Calculated properties

| Formula | System | Method | Remark | Result |
|---|---|---|---|---|
| short-circuited Ru(0001)/Pca2_1-ZrO₂(111)/Ru(0001) heterostructure | 6 cation planes thick, hcp Ru strained to fit the film, abrupt single-domain model, polarization counted from cubic fluorite, with 1/2 H added for each outermost cation at its top interface, polarized away from the top interface | r²SCAN+rVV10 | not checked against measurements | out-of-plane polarization in the film's middle as a share of the bulk's 109 % |
| amorphous ternary oxide containing indium and zinc in a mole ratio of 2 to 1 | O atom (bonded to 2 In and 2 Zn at 1.93 to 2.42 Å), non-defective cell, melt-quench realization 6 | r²SCAN | such values missed their lab check; a learned potential made the glass | quadrupole coupling C_Q of ¹⁷O 5.73 MHz; field-gradient asymmetry η 0.70 |
| single gold adatom on platinum (111) subjected to 3% in-plane biaxial compression | - | transition-state theory on RPBE | not checked against measurements; the adatom is partly embedded, or the surface buckles under it; probably depends on the cell's size; the prefactor is assumed, and may be tenfold off | rate per path of hopping in the easiest direction (25 °C) 5e+10 s⁻¹; rate per path of hopping in the easiest direction (100 °C) 1.6e+11 s⁻¹ |
| homogeneous gas-phase step Cu(Me-amd) + CH₃ ⟶ Cu(CH₃NC(CH₃)NCH₂) + CH₄, with Me-amd = N,N'-dimethylacetamidinate | Me-amd: N,N'-dimethylacetamidinate | ωB97M-V//ωB97X-D3(BJ) | this method missed its lab check on activation energies | activation enthalpy at 298 K (from separated reactants, doublet path) -24.6 kJ/mol |
| SiH(GeH₃)₂-GeH₃ + ClO⁻ reaction in aqueous solution (Si–Ge bond oxidation, SiGe cluster model) | microsolvated by 3 additional H2O, c(etchant) = 1 mol/L, oxidation in multiple steps | PBE0-D3(BJ)/SMD//B3LYP-D4 | this method missed its lab check; the change with temperature is unreliable; only the oxidant's O transfer was searched, and its Cl transfer may be much faster; ωB97M-V's barriers for Ge and SiGe are far above those from measured etch rates | log10 of the Eyring rate per bond in s⁻¹ (80 °C, 1 mol/L of etchant) 2.7 |
| SiO₂(101) (α-cristobalite, 4.9 single silanols/nm²) | band of the C-C stretch of CH3 bonded to C (one mode per cell) at the reacting site after the step O-MoCl4* + BEt3 → O-MoEtCl3* + BEt2Cl (earlier: MoCl5 binds at O-H and loses Cl as HCl), computational cell 1.6 nm² in area | rev-vdW-DF2 | not checked against measurements; the product may have lower forms | infrared intensity (per cell, field normal to the surface) 16 km/mol |
| the aqueous half-reaction [Cr(NH3)(H2O)5]³⁺ + e⁻ ⇌ [Cr(NH3)(H2O)5]²⁺ | - | r²SCAN-D4/SMD//B3LYP-D4 with 12 explicit outer waters | the method's mean absolute error on like measurements is 0.30 V | standard reduction potential vs SHE -0.99 V |
| gaseous RuH(OSi(OH)3)(C6H6) | - | ωB97X-D3(BJ) | - | dipole moment 5.60 D |